First-principles data

1. CaMnSi in P4/nmm, (100) slab, 3.9 Å thick film: DFT (LDA) density of states within about 0.2 eV of the Fermi level 0.987 states/eV per atom, spin polarisation near the Fermi level -39.20 %, largest spin moment on one atom 2.892 μB
2. Ta2CSe in P-6m2: DFT (PBE) density of states within about 0.2 eV of the Fermi level 0.191 states/eV per atom, mean Fermi velocity 2.914 10⁵ m/s, shear modulus (Hill average) 140.4 GPa, Young's modulus (Hill average) 346.8 GPa, elastic constant C11 368.8 GPa, elastic constant C12 134.7 GPa
3. Heusler ScCu2In, (110) slab, 9.1 Å thick film: WC density of states within about 0.2 eV of the Fermi level 0.618 states/eV per atom
4. NbW in Cmme: DFT (PBE) density of states within about 0.2 eV of the Fermi level 0.649 states/eV per atom
5. ordered NbW0.5Mo0.5 in Cmm2, (010) slab, 6.9 Å thick film: DFT (PBEsol) density of states within about 0.2 eV of the Fermi level 1.111 states/eV per atom
6. Ni2CuSn in Cmcm, (001) surface, 6.5 Å film: DFT (LDA) density of states within about 0.2 eV of the Fermi level 0.621 states/eV per atom
7. ZrTi2N3 in P-3m1: DFT (PBEsol) density of states within about 0.2 eV of the Fermi level 0.370 states/eV per atom
8. AgIn in P3m1, (11-20) slab, 7.8 Å thick film: DFT (LDA) (remark: doubtful) density of states within about 0.2 eV of the Fermi level 0.342 states/eV per atom